Calculated properties

compound	space group	functional	n_max − n_min	refractive index
O7 Te2 W1	Pmn2_1	r2SCAN, of the electrons alone, at long wavelengths	0.093	2.058
Ca2 O6 Sc1 Ta1	P2_1/m	r2SCAN, of the electrons alone, at long wavelengths	0.013	2.075